| Compound | Symmetry | Theory | Result | observed |
|---|---|---|---|---|
| C2 Ca1 O6 Zn1 | No. 122 | r2SCAN | theoretical density 3.29 g/cc; cohesive energy 5.53 eV/atom | C2 Ca1 O6 Zn1 (minrecordite, R-3): density = 3.45 g/cm³ (given as specific gravity) |
| Ni1 O4 Sr3 | No. 221 | r2SCAN | magnetic moment per atom 0.00 μB per atom | - |